Simulation summary

Within MACE-MPA-0 (machine-learned potential), WPtCu (P4/nmm) is found to have a wavenumber of the lowest-lying optical phonon at the Brillouin zone centre (negative if imaginary) of 40.86 cm-1. TaNi3 (Pm-3m) was studied in OFR2, where its formation enthalpy equals -0.19 eV per atom. Within MS1, Al7P3Bi2Sb2 (R3m) (remark: doubtful: it includes the strain energy of another functional's geometry) is found to have a formation enthalpy of -0.27 eV per atom. Within DFT-HSE06, ordered Ta0.5Nb0.5Si0.5Ge0.5 (Pmm2) is found to have an incompressibility of 182 GPa. Within DFT-r2SCAN, ordered AlP0.75As0.25 (R3m) (-1.5% biaxial strain parallel to (0001)) is found to have a computed Eg^dir of 2.545 eV. LaPdSi (P-6m2) (+2.4% uniaxial strain along [1-100], other dimensions held) was studied in DFT-HSE06, where its computed band gap equals 0.00 eV. Within PET-OMat-S (machine-learned potential), InHfZn (I4mm) is found to have a volume of 19.9 Å^3/atom. Within DFT-PBEsol, Ti4AuAsN2 (P-6m2) is found to have a density of states N(E) averaged over approximately EF ± 0.2 eV of 0.473 states/eV per atom, a VRH shear modulus G of 83.37 GPa, an E_VRH of 218.6 GPa, a C11 of 283.9 GPa, a C12 of 139.5 GPa and a C13 of 138.5 GPa.